Calculated properties

| crystal | symmetry | theory | mass that the first step gives off as O2 [%] |
|---|---|---|---|
| Sr₂FeAlO₅ | Ima2 | r²SCAN+U | 2.1 |
| Ba₄Bi₂O₉ | P2₁/c | r²SCAN | 1.4 |
| Fe2AlO4 spinel | Fd-3m | r²SCAN+U | 15.8 |
| cobalt(II) pyroarsenate | P3̄1m | r²SCAN+U | 2.8 |
| Sn(PO₄)Cl | C2/c | r²SCAN | 3.2 |
| CoAsO₄ | I4₁md | r²SCAN+U | 2.7 |
| AcCoO3 | R-3c | r²SCAN | 7.2 |
| nickel orthophosphate | R3̄m | r²SCAN+U | 4.4 |